DFT results

With HISS, we obtain for B at an interstitial site (B_i) in monoclinic HfO2 (M_tot = 1 μ_B at q = 0, M_tot = 0 μ_B at q = -1) (remark: one charge is never the lowest (negative U); one vibration describes it poorly; the host also self-traps holes; such values missed their lab check) an emission width at 0 K (hole capture at charge -1) of 0.42 eV.

Calculations on Mg at an interstitial site (Mg_i) in Si-I (M_tot = 0 μ_B at q = +2, M_tot = 1 μ_B at q = +1) with hybrid DFT (HSE06) (remark: depends on the cell's size; such values missed their lab check) yield an emission width at 0 K (electron capture at charge +2) of 0.03 eV and an emission width at 0 K (hole capture at charge +1) of 0.03 eV.

Calculations on F on the C site (F_C) in 4H-SiC (hexagonal C site, spin moment 1 μB in charge state 0 and 0 μB in charge state -1, metastable in charge state 0) with DFT (r2SCAN) (remark: such values missed their lab check) yield an emission width at 0 K (hole capture at charge -1) of 0.45 eV.

With DD-r2SCAN, we obtain for Re on the Si site (Re_Si) in beta-Si3N4 (P6_3/m, #176) (net spin moment: 1 μB for charge -4, 2 μB for charge -5, metastable defect configuration for charge -4) (remark: one charge is never the lowest (negative U); a lower electronic state was found; an unsure charge correction; such values missed their lab check) an emission width at 0 K (electron capture at charge -4) of 0.51 eV and an emission width at 0 K (hole capture at charge -5) of 0.50 eV.